* ferroelectric Pca2_1 Hf0.5Zr0.5O2(001) film sandwiched between Mo(110) electrodes under short-circuit conditions, 8 cation planes thick, ordered alloy, bcc Mo strained to fit the film, abrupt single-domain model, polarization counted from cubic fluorite, with 1 O added for each outermost cation at its top interface, polarized toward the top interface: r²SCAN+rVV10 (remark: not checked against measurements) out-of-plane electric field in the film (negative if it opposes the polarization) 0.0 MV/cm
* polar Pca2_1 Hf0.5Zr0.5O2(001) slab between the N faces of two TiN(111) electrodes shorted together, cation-ordered monodomain film of 10 cation layers, rocksalt TiN electrodes strained to the film lattice, sharp interfaces, P relative to cubic fluorite: RPBE on r²SCAN+rVV10 geometries (remark: not checked against measurements; an electrode reconstructed) out-of-plane electric field in the film (negative if it opposes the polarization) 7.0 MV/cm
* a shorted capacitor of polar (Pca21) Hf0.5Zr0.5O2 (001) between W(110) electrodes, 8 cation planes thick, ordered alloy, bcc W strained to fit the film, abrupt single-domain model, polarization counted from cubic fluorite, with Sr in place of all the outermost cations and 1 O removed for each outermost cation at its top interface, polarized away from the top interface: TASK on r²SCAN+rVV10 geometries (remark: not checked against measurements) out-of-plane electric field in the film (negative if it opposes the polarization) 6.4 MV/cm
* ferroelectric Pca2_1 Hf0.5Zr0.5O2(111) film sandwiched between Ru(0001) electrodes under short-circuit conditions, 6 cation planes thick, ordered alloy, hcp Ru strained to fit the film, abrupt single-domain model, polarization counted from cubic fluorite, with Mg in place of all the outermost cations and 1 O removed for each outermost cation at its top interface, polarized toward the top interface: r²SCAN+rVV10 (remark: not checked against measurements) out-of-plane electric field in the film (negative if it opposes the polarization) 3.8 MV/cm
* a shorted capacitor of polar (Pca21) ZrO2 (111) between Ru(0001) electrodes, 6 cation planes thick, hcp Ru strained to fit the film, abrupt single-domain model, polarization counted from cubic fluorite, with 1/2 N added for each outermost cation at its top interface, polarized toward the top interface: PBEsol on r²SCAN+rVV10 geometries (remark: not checked against measurements) out-of-plane electric field in the film (negative if it opposes the polarization) 2.1 MV/cm
* ferroelectric Pca2_1 HfO2(111) film sandwiched between Ru(0001) electrodes under short-circuit conditions, 6 cation planes thick, hcp Ru strained to fit the film, abrupt single-domain model, polarization counted from cubic fluorite, with 1/2 F added for each outermost cation at its top interface, polarized toward the top interface: r²SCAN+rVV10 (remark: not checked against measurements) out-of-plane electric field in the film (negative if it opposes the polarization) 0.5 MV/cm